HSE06 on r2SCAN geometries gives germanium (space group Fd-3m) with a substitutional carbon concentration of 1.4×10²¹ atoms/cm³ (3.12 at.%) (periodic array of neutral dopants, at the undoped r2SCAN lattice, no spin-orbit coupling, conduction band edge taken at L) (remark: not checked against measurements) a dopant scattering potential for electrons (rms matrix element times cell volume, between states 1.11 Å⁻¹ apart and 0.03 eV from the band edge) of 72 eV Å³. r2SCAN meta-GGA gives D023 Al3Zr (space group I4/mmm) (r2SCAN structure) a mean Fermi velocity of 7.78 ×10⁵ m/s. r2SCAN+rVV10 predicts that the reaction OMe* + H* → MeOH (ligand's removal by adsorbed hydrogen; following MeOH → OMe* + H*) on bare W(110) surface (1.13 nm² cell) has a Bader charge of the reacting O atom at the transition state of -1.18 e and a Bader charge of the reacting H atom at the transition state of 0.26 e. rev-vdW-DF2 gives atomic Mo adsorbed on Si-terminated hexagonal MoSi2(10-11) a shortest bond from adsorbate Mo to surface Mo of 2.38 Å and a shortest bond from adsorbate Mo to surface Si of 2.50 Å. r2SCAN meta-GGA predicts that Cu at an interstitial site (Cu_i) in zinc-blende indium(III) arsenide (space group F-43m) (charge +1) has a distance from Cu to As (the 3 nearest As) of 2.49 Å and a distance from Cu to In (the 3 nearest In) of 2.78 Å. r2SCAN ΔSCF on r2SCAN+rVV10 geometries predicts that a C atom (in CH3; bonded to 3 H, and to Si of the surface) of reacted InMe3 (split into C2H6In (on Si and Ti) and CH3 (on Si)) on clean C54-TiSi2(001) slab (coverage 0.64 per nm²) (remark: its lab check passed, but had no case like this; the thin slab distorts; the surface is metastable, as it has a lower form; other products may be lower) has a core-level C 1s binding energy (from the Fermi level, calibrated to one measured line) of 284.16 eV. r2SCAN+rVV10 gives the band of the symmetric C-H stretch of CH3 bonded to N (one mode per cell) at the reacting site after the step SiMe3(NMe2) → SiMe3* + NMe2* on bare monoclinic HfO2(-111) (1.3 nm² cell) (remark: not checked against measurements; the product may have lower forms) an infrared intensity (per cell, field normal to the surface) of 13 km/mol. ωB97M-V without VV10//ωB97X-D3(BJ) gives gaseous SiHClI (name: chloroiodosilyl radical) a dipole moment of 0.89 D. r2SCAN + T-matrix and Boltzmann transport predicts that a Gd atom occupying an Al lattice site (Gd_Al) in α-aluminum oxide (neutral, averaged over directions) (remark: this method missed its lab check; may not be converged in the phonon mesh) has a threshold defect concentration (lowering the lattice thermal conductivity at 300 K by 10%) of 1.2e+19 cm⁻³ and a threshold defect concentration (lowering the lattice thermal conductivity at 300 K by 50%) of 2.1e+20 cm⁻³. r2SCAN with HSE06 band edges gives a Cr atom occupying a Si lattice site (Cr_Si) in alpha-quartz silicon dioxide (space group P3_221) (remark: such peaks were too low in GaN; this method missed its lab check on levels) an emission peak if radiative (hole capture at charge -1) of 3.65 eV. PBE0-D3(BJ)/SMD//B3LYP-D4 gives Ga-N bond breaking by F⁻(aq) in GaN modeled as a Ga(OH)2(H2O)-NHGa(OH)2(H2O) cluster (3 further explicit waters, etchant at 1 mol/L, a path on which the metal first binds the new group) (remark: this method missed its lab check; the metal has fewer neighbors than in many solids, so may react far more easily than its film; the metal may hold too few waters; ωB97M-V's barriers on metals are below measured ones; forms with a further bridge, which can be much lower, were left out) a Gibbs energy barrier at 25 °C (largest rise from the reactants or any minimum reached first) of 54.1 kJ/mol and a log10 of the Eyring rate per bond in s⁻¹ (25 °C, 1 mol/L of etchant) of 3.3. rev-vdW-DF2 gives substitutional Pd at the Si site 0.3 Å below the Ni/Si-terminated NiSi(111) surface (axes b < a < c, Pd relaxes off the site) (remark: this method missed its lab check on pure metals) a substitution energy (Pd taken from solid Pd, Si returned to solid Si) of 0.68 eV and a segregation energy (from the like site 4.9 Å deep, negative if this site is favored) of -0.66 eV. r2SCAN-D4/SMD//B3LYP-D4 with no outer waters and a literature proton hydration energy predicts that the aqueous equilibrium [MoO3Cl]⁻ + Cl⁻ + H2O + H⁺ ⇌ [MoO2Cl2(OH)(H2O)]⁻ (remark: not checked against measurements, and ωB97M-V/SMD's mean absolute error on binding constants is 8.1 log units) has a log10 of the equilibrium constant at 25 °C of 2.0. r2SCAN+rVV10 gives an O dangling bond (back-bonded to two Hf atoms) with added H near the amorphous HfO2/monolayer WSe2 interface (1.4 Å into the amorphous HfO2 from interface 2) (remark: one site in one model; a lower structure may be missing; not checked against measurements) a binding energy (positive if bound) relative to a free H atom (Fermi level at the VBM of monolayer WSe2) of 3.54 eV, a binding energy (positive if bound) relative to a free H atom (Fermi level at mid-gap of monolayer WSe2) of 2.83 eV and a binding energy (positive if bound) relative to a free H atom (Fermi level at the CBM of monolayer WSe2) of 2.13 eV. r2SCAN+rVV10 gives a single Mo adatom on 3% biaxially tensile-strained Cu(100) an energy change on exchange with a surface atom of -0.605 eV. HSE06 ΔSCF on r2SCAN+rVV10 geometries gives an O atom (bonded to C and Si; one of 4 alike) of gaseous tetraethoxysilane (Si(OEt)4) (isolated molecule) a core-level O 1s binding energy (from the vacuum level, calibrated to one measured line) of 537.54 eV and a core-level O 1s binding-energy shift (relative to O bonded to 2 H in gaseous H2O) of -2.36 eV. r2SCAN meta-GGA predicts that an H atom (neighbours Zn at 1.73 Å (which has 4 O), Zn at 1.92 Å (4 O); nearest O at 2.49 and 2.51 Å) with the most spin in its sphere at interstitial H (charge 0; as H on metal; nearest metals Zn at 1.7 Å, Zn at 1.9 Å, Zn at 2.9 Å, Zn at 3.0 Å and Ga at 3.1 Å) in amorphous Ga-Zn oxide (Ga:Zn = 1:2) (remark: a learned potential made the glass; this form is never the stable one in HSE06) has a net s spin on the atom (in its PAW sphere) of 0.173 electrons. r2SCAN+rVV10 gives t-phase ZrO2 (P42/nmc) with 6.25% Ga (cation-site basis) and 1.56% compensating O vacancies (O-site basis) (clamped to the polar phase's (001) plane at -1% biaxial strain, in its own lowest orientation, one quasi-random Zr30Ga2O63 cell) (remark: this method missed its lab check) a mean static permittivity (at fixed strain) of 38.2, a static permittivity normal to the film (at fixed strain, with its fourfold axis in the film's plane) of 49.4, a lowest principal static permittivity (at fixed strain) of 18.8, a middle principal static permittivity (at fixed strain) of 46.2 and a highest principal static permittivity (at fixed strain) of 49.4. rev-vdW-DF2 gives Mo(CO)6 on unpassivated NiAl(110) (coverage 1.08 per nm², intact) (remark: the same calculation in r2SCAN+rVV10 missed its lab check; at best metastable, as a reacted form is lower in r2SCAN+rVV10) an adsorption energy (negative if bound) of -0.70 eV. LAK on r2SCAN geometries predicts that an O atom (bonded to 4 In; 3.42 Å from the defect) at interstitial H (charge -1; as H on metal; nearest metals In at 1.8 Å, In at 2.0 Å, Ga at 3.2 Å, In at 3.3 Å and Zn at 3.5 Å) in a-In–Ga–Zn–O with cation ratio In:Ga:Zn = 10:1:1 (remark: such values missed their lab check; a learned potential made the glass; usually not the lowest form at this charge) has a quadrupole coupling C_Q of ¹⁷O of 2.61 MHz. r2SCAN with HSE06 band edges predicts that a Ge atom occupying a Ga lattice site (Ge_Ga) in indium gallium zinc oxide (space group R3m) (with the pure elements as reservoirs) (remark: not checked against measurements) has a formation energy with Fermi level in mid gap of 0.10 eV and a most stable charge with Fermi level in mid gap of 1 e. rev-vdW-DF2 gives the reaction Al(CH3)2(Cp)* → Al(CH3)(Cp)* + CH3* on Al/Co-terminated CoAl(110) (remark: this method missed its lab check; no saddle, as the path falls straight to the products; the top lies below the separated reactants or products) an energy of the proposed path's top above the adsorbed reactant of -0.06 eV and an energy of the proposed path's top relative to the gas-phase reactant of -1.96 eV. r2SCAN meta-GGA predicts that an O atom (bonded to 2 In and 1 Zn; 3.98 Å from the defect) at an O vacancy holding one H (charge -1; as H on metal; the missing O was bonded to 3 In; nearest metals In at 1.5 Å, In at 2.1 Å, In at 2.4 Å, Zn at 2.4 Å and In at 3.6 Å) in amorphous InZnO_x (In/Zn = 2/1) (remark: such values missed their lab check; a learned potential made the glass; it may ionize in a larger cell; metals trap two of the electrons, and in HSE06 such forms are almost never as stable as charge +1; includes a lasting rearrangement of the glass) has a quadrupole coupling C_Q of ¹⁷O of -3.73 MHz and a field-gradient asymmetry η of 0.61. PBEsol on HSE06 geometries predicts that substitutional Ga adjacent to Fe at an interstitial site (Ga_Si–Fe_i) in diamond cubic silicon (charge +1, spin 2, about Cs symmetry, nucleus: Si with 4 Si at 2.36 to 2.42 Å and 1 Fe at 2.72 Å, 2.72 Å from the atom with the most spin) (remark: the isotropic part lacks core polarization) has an isotropic ²⁹Si hyperfine coupling a of -3.98 MHz and an axial ²⁹Si hyperfine coupling b (A∥ = a + 2b) of -1.21 MHz.